compound & space group & system & method & remark & result \\
\hline
LaYZr2O7 & Imma & - & SevenNet-0+D3(BJ) (machine-learned potential) & - & bulk modulus 162 GPa \\
Sb3GaS4Te2 & Cm & - & SevenNet-0 (machine-learned potential) & doubtful: it includes the strain energy of another functional's geometry & enthalpy of formation -0.23 eV atom⁻¹ \\
BiSb3STe5 & R3m & Se substituting for Te (site 1 of 5), 1 in 20 & PBE+D3(BJ) & - & cell length a 4.224 Å; average of the 3 shortest interatomic distances from the doping site 2.834 Å; change in average atomic volume -0.713 % \\
Sc$_2$PtZn & Fm-3m & (110) slab, t$_{film}$ = 4.6 Å & PBEsol & - & work function Φ 3.63 eV \\